Formula & Space group & Functional & Cell volume per atom [Å³/atom] \\
\hline
Ta$_{2}$HfN & P4/nmm, tetragonal & r2SCAN & 15.1 \\